Calculated properties

We ran r2SCAN meta-GGA on a (100) slab of tetragonal palladium silicide (Pd<sub>2</sub>Si) [#129] (outermost layer a half-occupied layer of Pd<sub>2</sub>Si, subsurface Pd<sub>2</sub>Si) and found that its tensile surface stress averaged over directions is -0.2 N/m.

When the (11-1) surface of LaMoO4 [C2/c] (ending in half a plane of O over Mo, O, O, La, O, O, La, O, O, Mo, 2 O and Mo) is calculated with r2SCAN+U, the tensile surface stress averaged over directions is -1.2 N/m.

We ran r2SCAN+rVV10 on a (110) slab of orthorhombic C<sub>6</sub>H<sub>12</sub>Cl<sub>2</sub>GeSe<sub>2</sub> [#36] (outermost layer H, subsurface Ge) and found that its tensile surface stress averaged over directions is 0.1 N/m.

We ran r2SCAN meta-GGA on a (0001) slab of hexagonal MnNb<sub>4</sub>S<sub>8</sub> [#194] (outermost layer a half-occupied layer of Mn, subsurface 4 S) and found that its tensile surface stress averaged over directions is -0.1 N/m.

When the (0001) surface of IrSn4 [P3121] (ending in half a plane of Sn over Sn) is calculated with r2SCAN meta-GGA, the tensile surface stress averaged over directions is 0.9 N/m.

We ran r2SCAN meta-GGA on a (11-2) slab of β-osmium tetraphosphide (outermost layer 2 P, subsurface 3 P) and found that its tensile surface stress averaged over directions is 0.8 N/m.

We ran r2SCAN meta-GGA on the (001) surface of Y2Ni2Au [Cmmm] (ending in half a plane of Y over Ni2Au) and found that its tensile surface stress averaged over directions is 1.5 N/m.

When the (0001) surface of Pt2Ga3 [P-3m1] (ending in Ga over Pt) is calculated with r2SCAN meta-GGA, the tensile surface stress averaged over directions is 3.0 N/m.